Simulation summary

formula  symmetry  functional  lightness (L*)  a*  CIELAB b*  CIELAB chroma
NaBa2Ag2  P4/mbm, no. 127  r2SCAN  75  10  2  10
La2IrGa3  Cm, no. 8  r2SCAN  78  0.00  2  2
SmNiB4  I4/mmm, no. 139  r2SCAN  74  1  7  7
Ba3Ga2Sn2  Immm, no. 71  r2SCAN  74  -4  1  4